First-principles data

Experimentally, unstrained VO2 (P21/c) has a density of 4.65 g/cm³ (specific gravity).
Task: estimate the DFT (r2SCAN) result for vanadium dioxide (I4/mmm) (under biaxial strain of +1% in the (100) plane).
Answer: cell parameter along the c axis 5.851 angstrom, density ρ 1.977 g/cc, average nearest-neighbor distance 1.769 angstrom, min. V–1NN distance 1.767 angstrom, largest V–ligand distance in the first coordination shell 1.775 angstrom and relative change in the (100) interplanar spacing -2.818 %

Q: What does PBE+D3(BJ) give for HfTiS4 (P-3m1)?
A: The Hill shear modulus is 31.22 GPa, the Young's modulus E in the Hill approximation is 74.96 GPa, the elastic stiffness c11 is 146.8 GPa, the elastic stiffness c12 is 27.54 GPa, the elastic stiffness c13 is 8.62 GPa and the elastic stiffness c33 is 49.16 GPa.

Task: estimate the DFT (PBE) result for iron (Fm-3m) (remark: doubtful).
Answer: near-Fermi-level density of states (DOS, window half-width ≈ 0.2 eV) 1.612 states/eV per atom and ⟨v_F⟩ 3.751 10⁵ m/s

Task: estimate the DFT (PBEsol) result for HfZr2NbO8 (P-4m2) (+2% uniaxial deformation along [100]).
Answer: V/N 10.9 Å³/atom

In the lab, unstrained CuBr (zinc blende, F-43m) shows a band gap of 2.91 eV (300 K).
Task: estimate the PBE+D4 result for copper(I) bromide-IV (P4/nmm) (under biaxial strain of +0.75% in the (001) plane) (remark: doubtful: the cell may not be fully relaxed).
Answer: calculated direct gap E_g,dir 0.910 eV

Task: estimate the AM05 result for Mg10GeBi (C2) ((001) in-plane biaxial strain of +2.4%, no out-of-plane cell relaxation).
Answer: near-Fermi-level density of states (DOS, window half-width ≈ 0.4 eV) 0.444 states/eV per atom and average in-plane normal stress (+ tensile, − compressive) 2.021 GPa

Task: estimate the PET-OMAD-S (machine-learned potential) result for Hf2GaAl (Cmmm) (under biaxial strain of +2% in the (010) plane).
Answer: V/N 18.5 Å³/atom

Task: estimate the PET-OMAD-S (machine-learned potential) result for YScGaN3 (Imm2) (remark: without LO-TO splitting).
Answer: highest Γ-point phonon frequency 579 1/cm

Task: estimate the DFT (PBE) result for Li2BiNbO6 (R3) (remark: doubtful).
Answer: hole effective mass (harmonic mean over directions) 2.404 m_e

Task: estimate the DFT (PBE) result for KLaFeTaO6 (F-43m) (remark: doubtful).
Answer: E_f -2.43 eV atom⁻¹

Task: estimate the LAK result for WMoS3Se (P3m1) (+2.4% biaxial strain in the (0001) plane).
Answer: calculated energy band gap 0.64 eV

Q: What does DFT (PBEsol) give for HfTi3S8 (P-4m2) (on the lattice of HfZr3S8)?
A: The calculated direct gap E_g,dir is 0.169 eV.